{"compound": "HfAuAg(110)", "space_group": "P4/mmm", "system": "thickness t = 9.9 Å", "method": "r2SCAN meta-GGA", "surface energy [J/m²]": 1.3}
{"compound": "Li2ZnSi(0001)", "space_group": "P63/mmc", "system": "thickness t = 12.2 Å", "method": "r2SCAN+D3(BJ)", "remark": "doubtful: it includes the strain energy of another functional's geometry", "surface energy [J/m²]": 0.6}
{"compound": "Fe5PtPdNi3(110)", "space_group": "P4mm", "system": "thickness t = 7.3 Å", "method": "PET-OMat-S (machine-learned potential)", "surface energy [J/m²]": 2.2}
{"compound": "Cs3AgF4(100)", "space_group": "Immm", "system": "thickness t = 6.0 Å", "method": "DFT (PBEsol)", "surface energy [J/m²]": 0.3}
{"compound": "CsF2(001)", "space_group": "I4/mmm", "system": "thickness t = 7.1 Å", "method": "HSE06 hybrid DFT", "remark": "doubtful: it includes the strain energy of another functional's geometry", "surface energy [J/m²]": 0.2}
{"compound": "InGaPSb(100)", "space_group": "Pmm2", "system": "thickness t = 18.9 Å", "method": "PET-OMAD-S (machine-learned potential)", "surface energy [J/m²]": 0.4}
{"compound": "VTa2NbC4(11-20)", "space_group": "R-3m", "system": "thickness t = 6.2 Å", "method": "PET-MAD-S 1.6 (machine-learned potential)", "surface energy [J/m²]": 3.5}
{"compound": "LaOsGe3(100)", "space_group": "I4mm", "system": "thickness t = 8.8 Å", "method": "HSE06 hybrid DFT", "remark": "doubtful: it includes the strain energy of another functional's geometry", "surface energy [J/m²]": 1.3}